alpha-quartz SiO2 (P3221), F on O's site next to a vacancy of O, net spin 1 μB at charge +2 and 0 μB at charge +1, in a metastable form at charge +2 | DD-r2SCAN (remark: one charge is never the lowest (negative U); the pair isn't bound at some charges; such values missed their lab check) | relaxation energy in charge state +2, from the equilibrium geometry of charge state +1 2.15 eV | Huang–Rhys factor for lattice relaxation after the charge-state change +1 → +2, evaluated in charge state +2 92 | effective vibrational energy ħΩ of the charge +2 state along the +2/+1 configuration coordinate 20 meV | relaxation energy in charge state +1, from the equilibrium geometry of charge state +2 3.32 eV | Huang–Rhys factor for lattice relaxation after the charge-state change +2 → +1, evaluated in charge state +1 72 | effective vibrational energy ħΩ of the charge +1 state along the +2/+1 configuration coordinate 43 meV
InAlP2 (P-4m2) with C on 3.12% of the P sites (6.8×10²⁰ cm⁻³), ordered alloy, periodic array of neutral dopants, at the undoped r2SCAN lattice, no spin-orbit coupling | HSE06 on r2SCAN geometries (remark: not checked against measurements) | energy of the conduction valley at 0.21 of the way from Γ to Z relative to the band edge in the undoped host 0.136 eV | variation with doping of E$_{c}$ − E$_{CBM}$ for the valley at 0.21 of the way from Γ to Z -0.034 eV | energy of the R conduction valley above the CBM, undoped host 0.327 eV | doping-induced change in the R conduction-valley energy relative to the CBM -0.039 eV
wurtzite GaN (P63mc), Si on Ga's site next to interstitial F, charge 0, Cs symmetry, local vibrational mode: the highest of 10 found about its light atoms | HSE06 at r2SCAN's lattice (remark: further local modes may be missing) | harmonic frequency ω 846 cm⁻¹
polar orthorhombic HfO$_{2}$ (space group 29) with cation-site Gd at 12.5% and compensating O vacancies on 3.12% of the O sublattice, (111) film at 0% biaxial strain, one quasi-random Hf28Gd4O62 cell, lowest unconstrained path found for polarization reversal in 32 formula units | r2SCAN+rVV10 (remark: 4f levels left out) | transition-state cell volume normalised by the number of cation sites 33.99 Å^3 | computed band gap (at the transition state) 4.5 eV
monoclinic HfO2 (P21/c), Ta on Hf's site next to interstitial H, net spin 0 μB at charge +2 and 1 μB at charge +1, in a metastable form at charge +1 | HSE (remark: one charge is never the lowest (negative U); the pair isn't bound at some charges) | mass-weighted atomic displacement between the relaxed +2 and +1 charge states 1.31 amu^½ Å | maximum ionic displacement between the +2 and +1 charge states 0.12 angstrom
elementary step N$_{2}$H$_{4}$(ad) → NH$_{2}$NH(ad) + H(ad) on acac-modified Rh(211) (ligand density 1.7 nm⁻²), 1.78 nm² cell, acac: acetylacetonate | rev-vdW-DF2 (remark: this method missed its lab check on clean surfaces' barriers) | activation energy (E$_{a}$) relative to the adsorbed reactant state 0.88 eV | reverse barrier referenced to the products adsorbed separately 1.02 eV
iridium oxide (IrO$_{2}$) (P4$_{2}$/mnm), rutile-type structure, in shear on (010) along [001], other stresses relaxed | RPBE (remark: the same calculation in r2SCAN missed its lab check; another distortion may set in much earlier) | ideal shear strength (first maximum of the true stress) 31.6 GPa
4H-silicon carbide (P6$_{3}$mc), V$_\text{C}$–Si$_\text{C}$ center, on the hexagonal site of C and the quasi-cubic site of C, net spin 0 μB at charge 0 and 1 μB at charge -1 | DD-r2SCAN (remark: such barriers missed their lab check, and real ones can be far lower) | electron capture barrier from Marcus theory (initial charge state 0) 0.01 eV | Marcus barrier for hole capture in charge state -1 2.41 eV
the aqueous cleavage of the B-O bond of B(OH)2-OSi(OH)3 (a cluster model of borosilicate glass) by water, 2 further explicit waters, in pure water, associative path | PBE0-D3(BJ)/SMD//B3LYP-D4 (remark: this method missed its lab check) | complexation free energy at 25 °C (reactant complex minus separated reactants) 6.1 kJ mol⁻¹ | G$_{rel}$ of the 1st TS (forming B–O bond, 25 °C, zero at separated reactants) 40.1 kJ mol⁻¹ | Gibbs free energy of the first intermediate (adduct) relative to the separated reactants at 25 °C 37.8 kJ mol⁻¹ | relative Gibbs energy of TS2 (3 H transfers, 25 °C, separated reactants = 0) 65.3 kJ mol⁻¹ | ΔG(separated reactants → adduct Int2) at 25 °C 55.2 kJ mol⁻¹ | G(INT3, adduct) − G(separated reactants) at 25 °C 64.2 kJ mol⁻¹
F-terminated Si$_{0.5}$Ge$_{0.5}$(100)-(2×1) surface with one F per dimer atom, etch step F2(g) → F (on a further Ge) + F (on a further Si), with the surface's Ge-Si parted (the first reaction of F2 near the Si-Ge back bond of (*Ge)SiF3; once the site has reacted with 2 F2), near the site: one Ge atom starts bonded to Si at 2.36, Ge at 2.43, Ge at 2.44, Ge at 2.45 Å, 1.22 nm² cell | rev-vdW-DF2//r2SCAN+rVV10 (remark: r2SCAN+rVV10 missed its lab check on barriers; another bond may react more easily; one random arrangement of the alloy; the saddle may be that of another motion) | barrier height measured from the adsorbed state 0.08 eV | transition-state energy vs. reactants at infinite separation -0.02 eV | activation energy of the reverse reaction 7.15 eV | overall activation energy, taken as the largest climb from any state to a later one 0.08 eV
aqueous first transition state for Si-N bond cleavage of SiF$_{3}$-NHSiF$_{3}$, a Si3N4 cluster, by HF plus H$_{3}$O⁺, 3 further explicit waters, etchant at 1 mol/L, its parts already together, associative path; at this point: Si-F forms and H transfer | B3LYP-D4/C-PCM | Si–N distance to the leaving group 1.691 angstrom | imag. freq. (abs. value) 80 cm⁻¹ | length of the forming Si–F bond 2.568 angstrom | bond angle between the attacking and departing groups 78 deg
a-HfO$_{2}$-coated WS$_{2}$ monolayer, O atom (bonded to 3 Hf at 1.98 to 2.20 Å; 2.4 Å from the defect's centre; 2.6 Å into the amorphous HfO2 from the interface) at an O dangling bond (backed by three Hf) (charge -1; 1.6 Å into the amorphous HfO2 from the interface) in a stack | HSE06 ΔSCF on HSE06+D3(BJ) geometries (remark: atoms' shifts narrowly missed their lab check; one small model of the interface) | oxygen 1s binding energy minus its average over the interior of the amorphous HfO$_{2}$ lacking the defect -0.66 eV
hydroxylated monoclinic ZrO2(-111), with 4.5 bridging OH per nm², intact adsorbed SiH2Cl2, coverage 0.75 per nm² | r2SCAN on r2SCAN+rVV10 geometries (remark: at best metastable, as a reacted form is lower; a bond of the surface opens) | ΔE$_{vac}$ (adsorbate-covered minus adsorbate-free surface) 1.03 eV
amorphous In-Ga-Zn oxide (In:Ga:Zn = 5:1:3), O atom (bonded to 2 In and 1 Ga; 3.21 Å from the defect) at an O vacancy (charge 0; the missing O was bonded to 2 In, 1 Ga and 1 Zn; nearest metals In at 1.7 Å, In at 1.9 Å, Zn at 2.6 Å, Ga at 3.2 Å and Ga at 3.3 Å) | HSE06 on r2SCAN geometries (remark: such values missed their lab check; a learned potential made the glass) | ¹⁷O QCC (C_Q) -3.47 MHz
a-In-Zn-O (cation ratio In:Zn = 2:1), O atom (bonded to 3 In and 1 Zn at 2.14 to 2.17 Å), defect-free, quenched sample 3 | HSE06 on r2SCAN geometries (remark: such values missed their lab check; a learned potential made the glass) | ¹⁷O QCC (C_Q) 3.06 MHz
α-alumina, Cr$_\text{Al}$ center, charge +2, spin 1/2, about C1 symmetry, nucleus: Cr with 6 O at 1.68 to 1.98 Å, part of the defect and with the most spin | DD-PBE0 on HSE06 geometries | Voronoi spin population of the atom 1.172 electrons
Ta(110) at a terrace loading of 3.3 Br/nm², etch step *TaBr2 + *Br → TaBr3(g) (the Ta is an adatom, and takes Br from the terrace), 1.23 nm² cell | r2SCAN+rVV10 (remark: not checked against measurements) | reaction energy to the adsorbed product in its lowest form found 0.19 eV
H$_{3}$O⁺-promoted hydrolysis of the Si–N bond of the Si3N4 model cluster SiF$_{3}$-N(SiH$_{3}$)$_{2}$ in water, 1 further explicit water, etchant at 1 mol/L, associative path | ωB97M-V/SMD//B3LYP-D4 (remark: this method missed its lab check; the change with temperature is unreliable; with so few waters the barrier may be far off; ωB97M-V's Si-N barriers are far below those from measured etch rates) | Gibbs energy of activation at 80 °C taken as the largest increase from the reactants or any preceding minimum 96.1 kJ mol⁻¹ | common logarithm of the transition-state theory (TST) rate per bond per second in 1 molar etchant at 80 °C -1.4 | Gibbs energy of activation at 160 °C taken as the largest increase from the reactants or any preceding minimum 110.0 kJ mol⁻¹ | common logarithm of the transition-state theory (TST) rate per bond per second in 1 molar etchant at 160 °C -0.3
the gas-phase oxidative addition Cu(hfac) + SiH2Cl2 → Cu(SiH2Cl)(hfac)Cl, hfac: hexafluoroacetylacetonate | ωB97X-D3(BJ) | ΔS‡ for the triplet channel referenced to the isolated reactants (T = 298 K, p = 1 bar) -149.5 J/(mol K) | ΔZPVE from separated reactants to the transition state on the triplet PES -3.4 kJ mol⁻¹
O vacancy in a-Ga$_{2}$O$_{3}$, mean over 25 sites with 3 Ga around the O site | HSE (remark: a learned potential made the glass; not checked against measurements; the RPA puts such levels lower in energy) | depth of the ε(+2/0) transition level below the CBM, after any downhill hop at each charge 0.28 eV
nitrogen on the oxygen site with added hydrogen near the interface of a-Al$_{2}$O$_{3}$ on a-InGaZn$_{4}$O$_{7}$, 6.4 Å into the amorphous InGaZn4O7 from interface 1 | TASK (remark: one site in one model; the glass itself may hold the carrier; includes a wider rearrangement of the stack; an unsure charge correction; the same calculation in HSE06 missed its lab check) | (+6/+5) charge transition level above the VBM of amorphous InGaZn$_{4}$O$_{7}$ 0.40 eV | (+6/+3) charge transition level above the VBM of amorphous InGaZn$_{4}$O$_{7}$ 0.16 eV
Al_Ru substitution at the metastable configuration of the coincidence-site-lattice interface between RuAl(110) and O-terminated α-quartz SiO$_{2}$(0001), substituting for Ru 0.7 Å from the interface plane, one antisite atom per 1.26 nm², matched at 10:6 surface cells, rotated by 0°, SiO2 strained by 1.1% and -1% | r²SCAN (remark: not checked against measurements; an idealized interface, with no sites tried inside the SiO2; the partner has distorted; the clean interface may be only metastable; may not be fully relaxed; the host has moments that may be an artifact; the interface was relaxed in a higher electronic state) | bulk-to-segregation-site energy difference for the solute, substitutional in bulk RuAl as reference (negative = exothermic segregation) -1.43 eV
distorted cubic TaN(100) without adsorbates, surface Ta atom (bonded to 5 N, and to As of the adsorbate; 0.6 Å below the adsorbate-free surface's top heavy atom) beside intact adsorbed AsH3, coverage 0.65 per nm² | r2SCAN ΔSCF on r2SCAN+rVV10 geometries (remark: its lab check passed, but had no case like this; the thin slab distorts; the surface is metastable, as it has a lower form; the slab is probably too thin, so it may be 0.4 eV off; its calibration, in a metal, may not carry over; at best metastable, as a reacted form is lower) | E$_{B}$(Ta 4f7/2) (E$_{F}$ = 0, calibrated to one experimental line) 23.81 eV
threefold-coordinated Ga atom with one dangling bond and three As neighbours, near the interface between Al$_{2}$O$_{3}$ and In$_{0.5}$Ga$_{0.5}$As(110), 1.2 Å into the In0.5Ga0.5As from interface 1, the upper (110) face of In0.5Ga0.5As against Al2O3, total charge 0, reaction: Ga-H + H2O → Ga-OH + H2 | r²SCAN (remark: one path at one site in one model; not checked against measurements) | activation barrier in the forward direction 0.81 eV